First-principles data

CsLiTeBr6 (space group P312, no. 149) by LAK (remark: doubtful: it includes the strain energy of another functional's geometry) -> formation energy per atom -1.2 eV atom⁻¹
In3Al3Sb5As (space group P3m1, no. 156) by PET-OMAD-S (machine-learned potential) -> formation energy per atom -0.1 eV atom⁻¹
Y2CoGe3 (space group Cm, no. 8) by PET-OMat-S (machine-learned potential) -> formation energy per atom -0.6 eV atom⁻¹
Ta2WTi2C5 (space group P3m1, no. 156) by optB88-vdW (remark: doubtful: it includes the strain energy of another functional's geometry) -> formation energy per atom -0.3 eV atom⁻¹
Cs5HBr3F (space group Cm) by r²SCAN -> formation energy per atom -1.9 eV atom⁻¹
Tl3TaSe4 (space group I-43m) by PET-OMat-S (machine-learned potential) -> formation energy per atom -0.6 eV atom⁻¹
SnSi5C6 (space group P3m1, no. 156) by PET-OMat-S (machine-learned potential) -> formation energy per atom 0.0 eV atom⁻¹
TaWRu4Rh2 (space group C2/m, no. 12) by r2SCAN+SOC -> formation energy per atom -0.2 eV atom⁻¹
TaAu3 (space group P4/mmm, no. 123) by mBEEF -> formation energy per atom -0.1 eV atom⁻¹
Mg3In2Se6 (space group R3) by PET-OMat-S+D3(BJ) (machine-learned potential) -> formation energy per atom -0.9 eV atom⁻¹
K2Al2SeS3 (space group P1, no. 1) by r²SCAN -> formation energy per atom -1.4 eV atom⁻¹
Ti2ZnGe (space group P4/mmm) by PBEsol -> formation energy per atom -0.5 eV atom⁻¹